Q: What does r2SCAN+D3(BJ) give for GeSeTe (Pmm2, orthorhombic)?
A: The enthalpy of formation is -0.10 eV atom⁻¹.

Q: What does SevenNet-l3i5 (machine-learned potential) give for Au2S4SnSr (I222, orthorhombic)?
A: The enthalpy of formation is -0.69 eV atom⁻¹.